Calculated properties

compound, symmetry, case, method, remark, result, lab value
HfTaCN, No. 123, -, PET-OMAD-S (machine-learned potential), without LO-TO splitting, highest zone-center phonon 606 cm⁻¹, -
LaZn3, No. 221, -, r2SCAN, without LO-TO splitting, highest zone-center phonon 149 cm⁻¹, -
TiNbN2, No. 164, -, LDA, -, density of states within about 0.2 eV of the Fermi level 0.379 states/eV per atom, -
HfSnC2, No. 115, -, PET-MAD-S 1.6 (machine-learned potential), without LO-TO splitting, highest zone-center phonon 660 cm⁻¹, -
rock-salt MgS, Fm-3m, at 10 GPa, PET-OMAD-S (machine-learned potential), -, longitudinal speed of sound in a polycrystal 8.121 km/s; transverse speed of sound in a polycrystal 4.929 km/s; elastic Debye temperature 649.1 K, -
K2PdC2, No. 164, -, PBEsol, -, elastic constant C33 280.9 GPa; elastic constant C44 5.86 GPa; Poisson's ratio (Hill average) 0.308, -
defect chalcopyrite cadmium thioaluminate, -, -, PW91, -, theoretical band gap 2.92 eV, "band gap 4.2 eV (tetragonal, approximate)"
delta′-niobium nitride, No. 194, -, PBEsol, -, phonon-limited resistivity at 300 K 14.7 μΩ cm, NbN (phase not stated): resistivity 58 μΩ cm
In2PAs, No. 115, -, HSE06@PBE, -, theoretical smallest direct gap 0.767 eV, -
antifluorite beryllium carbide, -, +0.8% biaxial strain in the (001) plane, PBEsol, -, longitudinal speed of sound in a polycrystal 14.31 km/s; transverse speed of sound in a polycrystal 9.677 km/s; elastic Debye temperature 1661 K, -
YScInN3, No. 156, -, PET-MAD-S 1.6 (machine-learned potential), -, lowest optical phonon at the zone centre (negative if imaginary) 112.4 cm⁻¹; mean lattice thermal conductivity at 300 K 9.431 W/(m K); lattice thermal conductivity across the c axis at 300 K 9.651 W/(m K); lattice thermal conductivity along the c axis at 300 K 8.990 W/(m K); mean lattice thermal conductivity at 300 K with a single isotope of each element 9.436 W/(m K), -
Pd3Cu3Sn2, No. 187, -, PBE, -, formation energy -0.21 eV per atom, -